At the r2SCAN level, MgVNi$_2$ [#123] shows a reflectance dip wavelength of 700 nm and a minimum reflectance of the dip of 51 %.
At the r2SCAN level, Eu$_2$NH [#166] shows a reflectance dip wavelength of 620 nm and a minimum reflectance of the dip of 11 %.
At the r2SCAN+rVV10 level, Sr4Sb3 [I-43d] shows a reflectance dip wavelength of 390 nm and a minimum reflectance of the dip of 30 %.
At the r2SCAN level, Co3Ir [I4/mmm] shows a reflectance dip wavelength of 460 nm and a minimum reflectance of the dip of 59 %.
According to r2SCAN, δ-Ni$_2$Al$_3$ has a reflectance dip wavelength of 460 nm and a minimum reflectance of the dip of 37 %.
At the r2SCAN level, LaNiRhGaSb [P4/nmm] shows a reflectance dip wavelength of 480 nm and a minimum reflectance of the dip of 42 %.
According to r2SCAN, Y$_3$Pt$_2$AuZn$_3$ [#189] has a reflectance dip wavelength of 610 nm and a minimum reflectance of the dip of 43 %.
At the r2SCAN level, MgAg$_9$Zn$_2$ [#123] shows a reflectance dip wavelength of 400 nm and a minimum reflectance of the dip of 45 %.
At the r2SCAN level, Y$_2$Pd$_9$Zn [#123] shows a reflectance dip wavelength of 620 nm and a minimum reflectance of the dip of 45 %.
According to r2SCAN, Ti6AlSn [P-6m2] has a reflectance dip wavelength of 410 nm and a minimum reflectance of the dip of 48 %.
At the r2SCAN level, Sc$_3$RhO [#140] shows a reflectance dip wavelength of 620 nm and a minimum reflectance of the dip of 37 %.
According to r2SCAN, CaAg$_2$Si$_2$ [#129] has a reflectance dip wavelength of 490 nm and a minimum reflectance of the dip of 35 %.
According to r2SCAN, LaCr$_2$Al$_{20}$ [#227] has a reflectance dip wavelength of 440 nm and a minimum reflectance of the dip of 63 %.
According to r2SCAN, Sc2MgPt4Ga [P4/mmm] has a reflectance dip wavelength of 400 nm and a minimum reflectance of the dip of 36 %.
According to r2SCAN, Ni5AuZn6 [Cmmm] has a reflectance dip wavelength of 410 nm and a minimum reflectance of the dip of 36 %.
At the r2SCAN level, LaBi$_2$O$_4$Se [#123] shows a reflectance dip wavelength of 740 nm and a minimum reflectance of the dip of 12 %.
According to r2SCAN, AcPdGa [#187] has a reflectance dip wavelength of 420 nm and a minimum reflectance of the dip of 26 %.
At the r2SCAN level, CuZn$_3$ [#194] shows a reflectance dip wavelength of 660 nm and a minimum reflectance of the dip of 30 %.
At the r2SCAN+rVV10 level, BiIn4Te3 [I4/mmm] shows a reflectance dip wavelength of 400 nm and a minimum reflectance of the dip of 55 %.
According to r2SCAN+rVV10, Ag$_3$Br$_4$ [#141] has a reflectance dip wavelength of 570 nm and a minimum reflectance of the dip of 7 %.
At the r2SCAN level, Sr$_4$Ag$_5$Zn$_2$ [#10] shows a reflectance dip wavelength of 740 nm and a minimum reflectance of the dip of 64 %.
At the r2SCAN level, SrPd2SiAs [I4mm] shows a reflectance dip wavelength of 510 nm and a minimum reflectance of the dip of 35 %.
At the r2SCAN+rVV10 level, SrY$_2$Se$_3$ [#71] shows a reflectance dip wavelength of 490 nm and a minimum reflectance of the dip of 6 %.
At the r2SCAN level, Ba$_2$Ca$_2$Zn [#139] shows a reflectance dip wavelength of 480 nm and a minimum reflectance of the dip of 43 %.